low quartz (SiO₂), complex formed by a Mg-for-Si substitution and a P-for-Si substitution (MgSi–PSi), net spin 0 μB at charge +1 and 1 μB at charge 0, in a metastable form at charge 0; HSE06 (remark: it has rearranged away from the named sites; a lower electronic state was found; one vibration describes it poorly; from an extrapolated curve; such barriers missed their lab check, and real ones can be far lower); classical thermal barrier for electron capture from the 1D configuration-coordinate model, starting charge state +1 0.09 eV
a-HfO₂ (6.7 F/nm²), N atom (bonded to 2 C and Hf) of intact adsorbed HfCp(NMe2)3, coverage 0.84 per nm²; r2SCAN+rVV10 (remark: one small patch, and a learned potential made the glass; the surface is metastable, as it has a lower form); smallest bond length d(N–C) 1.44 Å; length of the longest nitrogen–carbon bond 1.45 Å; bond distance R(N–Hf) 2.08 Å; vertical distance above the highest heavy atom of the adsorbate-free surface 0.0 Å
oxidative addition RhH(CO)₃(g) + SiHCl₃(g) → RhH₂(SiCl₃)(CO)₃(g); PW6B95-D3(BJ)//ωB97X-D3(BJ) (remark: the same calculation in ωB97M-V missed its lab check on transition metals' reaction enthalpies); H(products) − H(reactants) at 298 K -59.1 kJ mol⁻¹
amorphous In-Ga-Zn oxide (In:Ga:Zn = 2:3:1), O atom (bonded to 2 In and 1 Zn; 3.67 Å from the defect) at an O vacancy holding two H (charge +2; as one H on metal and a hydroxyl; the missing O was bonded to 1 In, 2 Ga and 1 Zn; nearest metals Ga at 1.8 Å, Ga at 2.3 Å, In at 2.4 Å, Zn at 2.8 Å and Ga at 3.4 Å); r2SCAN (remark: not checked against measurements; a learned potential made the glass; without the cell's charged background, about 0.2 eV higher per unit of positive charge; with the core hole its sign may differ); initial-state O 1s core-level binding energy shift relative to the O average in the defect-free film -0.46 eV; initial-state O 1s core-level binding energy shift relative to the same atom in the defect-free structure 0.10 eV
clean α-Al₂O₃(0001) surface, band of the antisymmetric deformation of CH3 bonded to Si (the higher in wavenumber of 2 such; one mode per cell) at the reacting site after the step SiMe3Cl → SiMe3* + Cl*, 1.4 nm² cell; PBEsol (remark: not checked against measurements; other bonds also changed, which the equation doesn't show; the product may have lower forms; rough, from few k-points); sum of the two in-plane components of the infrared intensity per cell 2.7 km/mol
Mg on the Co site at the Σ11 (113)[11̄0] symmetric tilt grain boundary in fluorite CoSi₂, substituting for Co 3.6 Å from the boundary plane, one solute atom per 0.94 nm²; r2SCAN (remark: not checked against measurements); segregation energy from its most stable form, off the lattice sites beside an empty Co site, in bulk CoSi2 (negative if bound) -0.60 eV
InSb (F-43m) with P replacing 3.12% of the Sb atoms (4.5×10²⁰ cm⁻³), periodic array of neutral dopants, at the undoped r2SCAN+rVV10 lattice, no spin-orbit coupling; r2SCAN (remark: not checked against measurements); shift of the valence band maximum on doping, referenced to the host atomic cores -0.023 eV; VBM spectral weight 98 %; percentage contribution of phosphorus to the valence band maximum (VBM) 1.1 %; CBM energy of the doped crystal relative to the pristine CBM, after alignment at the host cores -0.091 eV; band-unfolding weight of the CBM state 96 %; P contribution to the conduction band minimum 2.0 %
Zr at the bcc Mo Σ13 (431)[1̄11] symmetric tilt boundary, one solute atom per 1.01 nm²; r2SCAN (remark: this method missed its lab check); solute segregation energy to the lowest-energy site from a substitutional site in bulk Mo (negative if bound) -0.92 eV
the reaction SiH2Cl2* → SiHCl2* + H* on Si-terminated Mo3Si(110) precovered with 14.8 F per nm², 1.35 nm² cell; rev-vdW-DF2 (remark: this method missed its lab check on clean surfaces' barriers; the surface itself rearranges; the layer rearranges into a higher form than its reference, and a lower one may exist; the layer rearranges into a lower form than its reference; the layer has a lower arrangement that the search missed; counts from the reactant's rearranged layer; may include a further rebuilding of the surface); Ea,rev (from separately adsorbed products) 1.58 eV
monoclinic ZrO₂, complex formed by a C-for-O substitution and a Cl-for-O substitution (CO–ClO), in its lowest form at each charge; r2SCAN (remark: the supercell may bias an open shell's anisotropy; unreliable, as a carrier is only weakly bound; not checked against measurements); lowest eigenvalue of the elastic dipole tensor in charge state -2, with the Fermi level at the VBM (positive for lattice expansion) 6.1 eV; intermediate principal component of the defect elastic dipole in charge state -2, Fermi energy at the valence-band maximum, positive for a defect that expands the host 16.7 eV; elastic dipole tensor, max. principal value (q = -2, EF at VBM, > 0 for expansion) 27.7 eV
gaseous IrO(EtCp)(CO); ωB97M-V//ωB97X-D3(BJ); ground-state multiplicity 1
GaN(0001) surface with spectator H adatoms away from the reaction site, reaction H2O(g) + C2H5* → OH* + C2H6(g) (exchange with a surface group; the molecule's H atom bonds to the surface group's C atom, and the rest of the molecule stays on the surface) at a surface Ga atom, H on three top atoms in four, a neighbouring Ga bears H, 1.05 nm² cell; r2SCAN+rVV10; transition-state interatomic distance of the H–C bond made in the reaction 1.38 Å; transition-state interatomic distance of the O–H bond broken in the reaction 1.29 Å; transition-state interatomic distance of the Ga–C bond broken in the reaction 2.19 Å; lower bound on the imaginary frequency of the transition state 1156 cm-1
the gas-phase addition WO2Cl2 + SiCl(CH3)3 → WO(Si(CH3)3(O))Cl3; ωB97X-D3(BJ); Hirshfeld partial charge on W in the reaction product 0.75 e; Hirshfeld partial charge on Si in the reaction product 0.45 e
β-Ga₂O₃, complex formed by a Sn-for-Ga substitution and a Ga monovacancy (SnGa–VGa), charge -1, spin 1/2, on the Ga site with 4 O at a mean 1.84 Å and the Ga site with 4 O at a mean 1.84 Å, about Cs symmetry, nucleus: O with 3 Ga at 1.86 to 2.04 Å, 2.73 Å from the atom with the most spin, mean of 2 alike; r2SCAN on HSE06 geometries (remark: this charge is never the stable one; in a test radical the isotropic part was over 25% off the all-electron value); isotropic ¹⁷O hyperfine constant A_iso -4.58 MHz; anisotropic part b of the ¹⁷O hyperfine interaction (A∥ = a_iso + 2b) -6.50 MHz
the gas-phase abstraction Al(CH3CH(CH3)O)(CH3)2 + O → Al(CH3CH(CH3)O)(CH2)(CH3) + OH; ωB97X-D3(BJ); r(C–H) of the reacting bond in the first reactant 1.10 Å; first-reactant Mayer bond order for the C–H bond that undergoes reaction 0.93; Al Hirshfeld charge (first reactant) 0.61 e; q(C) at the reaction center of reactant 1 (Hirshfeld) -0.31 e
amorphous indium gallium zinc oxide with an atomic ratio of In:Ga:Zn = 3:2:1, Ga atom (bonded to 4 O; to 5 O without the defect; 2.42 Å from the defect) at an O vacancy (charge +2; the missing O was bonded to 3 In and 1 Ga; nearest metals In at 2.3 Å, In at 2.4 Å, Ga at 2.4 Å, In at 2.5 Å and Ga at 3.7 Å); LAK on r2SCAN geometries (remark: such values missed their lab check; a learned potential made the glass); ⁷¹Ga C_Q 17.5 MHz
SiO₂/4H-SiC(112̄0) interface, Si atom (bonded to 3 O at 1.61 to 1.63 Å and 1 Si at 2.35 Å; 1.3 Å from the defect's centre; 4.8 Å into the amorphous SiO2 from the interface) at an O vacancy (charge 0; 4.4 Å into the amorphous SiO2 from the interface) in a stack; HSE06 (remark: one small model of the interface); ground-state Si partial charge from intrinsic atomic orbitals 1.42 e
Br/Si(100)-(2×1) (1 ML, one Br per dimer atom), C atom (in C2H6Ga; bonded to 3 H and Ga; one of 2 alike) of reacted GaMe3 (split into C2H6BrGa (with Br from the slab, with no bond to the surface) and CH3 (on Si)), coverage 0.85 per nm²; PBEsol ΔSCF on r2SCAN+rVV10 geometries (remark: not checked against measurements; other products may be lower); C 1s XPS chemical shift vs. gas-phase Ga(CH3)3 (C bonded to 3 H and Ga) -0.57 eV
an adlayer of Me-amd on Al-terminated NiAl(100), 1.0 nm² cell, Me-amd: N,N'-dimethylacetamidinate; optB88-vdW//rev-vdW-DF2 (remark: not checked against measurements); ΔEf per adsorbate at θ = 1.0 nm⁻² (ref. CH₄(g), NH₃(g), H₂(g)) 1.42 eV; ΔEf per adsorbate at θ = 2.0 nm⁻² (ref. CH₄(g), NH₃(g), H₂(g)) 1.47 eV; ΔEf per adsorbate at θ = 3.0 nm⁻² (ref. CH₄(g), NH₃(g), H₂(g)) 1.65 eV; ΔEf per adsorbate at θ = 4.0 nm⁻² (ref. CH₄(g), NH₃(g), H₂(g)) 2.26 eV
TiSi₂ (Cmcm), Y-for-Ti substitution (YTi), rich limits set by the pure elements or spontaneous vacancies, ignoring other compounds; PBEsol on r2SCAN geometries (remark: not checked against measurements); dissolution energy of Y from bulk Y (Ti-rich) 1.21 eV; dissolution energy of Y from bulk Y (Si-rich) -0.81 eV
(110) MgF₂ surface, reaction Mg* + 2 F* + 2 Hacnac(g) → Mg vacancy + Mg(acnac)2(g) + 2 HF(g) (acnac = 4-iminopent-2-en-2-olate) at a top Mg atom (originally bonded to 5 F), 1.58 nm² cell; ωB97M-V//r2SCAN+rVV10 (remark: r2SCAN+rVV10 missed its lab check on which materials etch); total reaction energy per atom removed 4.99 eV
O dangling bond (backed by one Si) with added F near the interface of SiO2 on Si(001), 4.0 Å into the amorphous SiO2 from interface 1; r2SCAN (remark: one site in one model; a lower structure may be missing; the passivant doesn't stay bonded at the defect; the defect moves or rebonds away from this site; the same calculation in HSE06 missed its lab check); (-1/-2) charge transition level above the Si VBM 0.26 eV
fluorinated wurtzite ZnO(101̄0) (F coverage 11.9 nm⁻²), Cl atom (bonded to 2 Zn of the surface) of reacted SiMe3Cl (split into C3H9Si (on F) and Cl (on Zn)), coverage 0.75 per nm²; r2SCAN ΔSCF on r2SCAN+rVV10 geometries (remark: not checked against measurements; the surface is metastable, as it has a lower form; other products may be lower); Cl 2p3/2 binding energy shift relative to Cl bonded to Si in gas-phase trimethylchlorosilane -0.17 eV; initial-state part of the Cl 2p3/2 shift (relative to Cl bonded to Si in gaseous SiMe3Cl) 1.32 eV; final-state (screening) part of the Cl 2p3/2 shift (relative to Cl bonded to Si in gaseous SiMe3Cl) -1.49 eV
a-InGaZnO₄, reaction Zn-O + CH3OH → Zn-OCH3 + H-O of one molecule with one Zn-O bond, at one 1.99 Å bond picked for a low product, with the attacked Zn bonded to 5 O, and the leaving O to 1 Ga, 2 Zn and 1 In at angles of 88°, 104° and 137° to the bond; r2SCAN+rVV10 (remark: this method missed its lab check on reaction energies; a learned potential made the glass; other bonds change too; the search is unsure in glasses with a metal; the molecule splits at another bond first; the attacked bond doesn't fully break); reaction free energy ΔG (T = 25 °C, p = 1 bar for each gas) 0.73 eV; reaction free energy ΔG (T = 400 °C, p = 1 bar for each gas) 1.48 eV; reaction free energy ΔG (T = 900 °C, p = 1 bar for each gas) 2.45 eV